Computed values

r2SCAN+rVV10 run on Sn2GaLiO6 (Pnn2) finished: compression modulus = 169 GPa
r²SCAN run on Sr2NiPdB2N2 (Pccm) finished: compression modulus = 113 GPa
r²SCAN run on WZnN2 (P63/mmc) finished: compression modulus = 285 GPa
r²SCAN run on Al18Mg5Na2O32F2 (R3m) finished: compression modulus = 139 GPa
r²SCAN run on InNi3SbS2 (R-3m) finished: compression modulus = 84 GPa
r²SCAN run on Sc4S4Br (I4/m) finished: compression modulus = 75 GPa
r²SCAN run on Hf3LaN4 (P63/mmc) finished: compression modulus = 216 GPa
r2SCAN+rVV10 run on KYTiSnO6 (P21/c) finished: compression modulus = 124 GPa
r2SCAN+rVV10 run on Os2La5Si2Sb2O3Br (P4/nmm) finished: compression modulus = 79 GPa
r2SCAN+rVV10 run on Mg6SbAsN2 (P4/mmm) finished: compression modulus = 92 GPa
r²SCAN run on Co2MnGe (Fm-3m) finished: compression modulus = 212 GPa
r2SCAN+rVV10 run on B4AsP3 (I-42m) finished: compression modulus = 164 GPa
r²SCAN run on W4B3 (C2/m) finished: compression modulus = 331 GPa
r²SCAN run on Ba3Ni17Ga10 (R-3m) finished: compression modulus = 101 GPa
r²SCAN run on V3MoN5 (P63mc) finished: compression modulus = 347 GPa
r2SCAN+U run on Ta8IrCr7O32 (P1) finished: compression modulus = 236 GPa